- ZnCdTe2 in P-4m2, tetragonal: PBE0 (remark: doubtful: it includes the strain energy of another functional's geometry) energy of mixing from CdTe and ZnTe in the F-43m structure 9.985 meV/atom